Computed values

An In atom (neighbours O at 2.12, 2.17, 2.18, 2.22 and 2.38 Å; H at 1.95 Å; nearest metal In at 3.06 Å; 1.92 Å from the defect) at an O vacancy holding one H (charge +1; as H on metal; the missing O was bonded to 3 In; nearest metals In at 1.9 Å, In at 2.0 Å, In at 2.1 Å, In at 3.6 Å and In at 3.7 Å) in amorphous indium zinc oxide with an atomic In:Zn ratio of 5:1 was studied in r²SCAN (remark: not checked against measurements; a learned potential made the glass; without the cell's charged background, about 0.2 eV higher per unit of positive charge; with the core hole its sign may differ), where its initial-state In 1s binding-energy shift (relative to its element's mean in the defect-free film) equals 0.60 eV and its initial-state In 1s binding-energy shift (relative to the same atom without the defect) equals 0.41 eV.

Within HSE06, a rhodium-on-hafnium substitution in HZO [Pc] (polar orthorhombic phase, Hf and Zr in alternate (001) planes, charge 0, spin 1/2, about C1 symmetry) is found to have a net spin on all the Hf atoms of 0.00 electrons, a net spin on all the O atoms of 0.27 electrons, a net spin on all the Rh atoms of 0.71 electrons and a net spin on all the Zr atoms of 0.01 electrons.

Within r²SCAN, an O atom (bonded to 1 In and 2 Ga; 3.22 Å from the defect) at an O vacancy holding two H (charge +2; as one H on metal and a hydroxyl; the missing O was bonded to 1 In and 2 Ga; nearest metals Ga at 1.8 Å, Ga at 1.9 Å, In at 2.5 Å, Ga at 3.2 Å and Ga at 3.6 Å) in amorphous indium gallium oxide with an atomic In:Ga ratio of 1:5 (remark: not checked against measurements; a learned potential made the glass; without the cell's charged background, about 0.2 eV higher per unit of positive charge; with the core hole its sign may differ) is found to have an initial-state O 1s binding-energy shift (relative to its element's mean in the defect-free film) of -0.31 eV and an initial-state O 1s binding-energy shift (relative to the same atom without the defect) of 0.44 eV.

the reaction Al(N(CH3)2)3* + ZrI4* → Al(N(CH3)2)3I* + ZrI3* on Al-terminated D023-ZrAl3(110) was studied in rev-vdW-DF2 (remark: this method missed its lab check; a lower path, on which other bonds change too, may exist), where its activation barrier from the separately adsorbed reactants equals 1.53 eV.

One impact of a neutral 25 eV Kr atom on Si(100)-(2×1), with one Br on each dimer atom (incident along the normal, on a line that passes 0.93 Å from Br 2.1 Å above the top and 0.70 Å from Si at the top, slab at 0 K, depths below the host's highest atom, negative above it) was studied in r2SCAN molecular dynamics (remark: one trajectory, not a mean), where its gain in potential energy (at 667.9 fs) equals 8.83 eV.

P42/nmc tetragonal Hf$_{0.5}$Zr$_{0.5}$O$_2$ containing 3.12% barium and 6.25% tantalum on the metal sites (stress-free, one quasi-random Zr15Hf14Ta2BaO64 cell) was studied in r2SCAN+rVV10 (remark: the tetragonal cell is distorted, and is tetragonal only on average), where its effective coordination number of Ba equals 7.9, its mean bond length of Ba equals 2.541 Å, its effective coordination number of O equals 3.1 and its mean bond length of O equals 2.124 Å.

Within r2SCAN+rVV10, a single W adatom on the Mo(110) surface alloy with 25 at.% Pd in the outermost layer (remark: not checked against measurements; the added element's arrangement is assumed) is found to have a hopping diffusion barrier in the easiest direction of 1.289 eV and a barrier for exchange with a surface atom of 0.950 eV.

The adsorbed product of the step O-AlEt2* → O-AlHEt* + CH2=CH2 (earlier: AlEt3 monomer binds at O-H and loses Et as C2H6) on α-cristobalite SiO2(101) with 4.9 single silanols per nm² (coverage 0.61 per nm²) was studied in r2SCAN on r2SCAN+rVV10 geometries (remark: the product may have lower forms), where its shift of the vacuum level by the adsorbate (relative to the adsorbate-free surface) equals 0.06 eV.

Within PBEsol on HSE06 geometries, La on Zr's site next to a vacancy of O in monoclinic ZrO2 [P21/c] (charge +2, spin 1/2, on the O site with 3 Zr at a mean 2.09 Å, about C1 symmetry, nucleus: Zr with 7 O at 2.07 to 2.22 Å, 4.37 Å from the atom with the most spin) (remark: the isotropic part lacks core polarization) is found to have an axial ⁹¹Zr hyperfine coupling b (A∥ = a + 2b) of -1.06 MHz.

The complex formed by a carbon-on-oxygen substitution and a strontium-on-hafnium substitution in ferroelectric orthorhombic hafnium oxide (charge +1, at a 3-fold site of O, C1 symmetry, local vibrational mode: the highest of 2) was studied in PBEsol at r2SCAN's lattice (remark: its lab check passed, but had no case like this), where its harmonic wavenumber equals 1072 cm-1.

polar orthorhombic (Pca21) ZrO2 with La on 9.38% of the cation sites and V on 9.38% of the cation sites (stress-free, one quasi-random Zr26La3V3O64 cell, uniform polarization reversal with the polar and spacer layers swapping roles) was studied in r2SCAN+rVV10 (remark: this method missed its lab check; the polar phase is strongly distorted; real films switch at far lower fields), where its intrinsic coercive field from the path's steepest slope (forward) equals 4.0 MV/cm and its intrinsic coercive field from the path's steepest slope (backward) equals 5.9 MV/cm.

Within rev-vdW-DF2 on r2SCAN+rVV10 geometries, one P atom on free-standing monolayer 1H-MoS$_2$ with O in place of one S of the upper face (at the transition state for passing through) (remark: bonds of the sheet break open) is found to have a net spin moment of 1 μB.